DFT results

[PBEsol on HSE06 geometries] wurtzite GaN, substitutional As impurity at the N site adjacent to a N vacancy defect (As_N–Vac_N), charge 0, spin 1/2, about Cs symmetry, nucleus: Ga with 3 N at 1.94 to 1.99 Å, with the most spin, mean of 2 alike: nuclear quadrupole coupling constant (NQCC) of gallium-69 = 27.5 MHz, spin density integrated over the atom's Voronoi cell = 0.153 electrons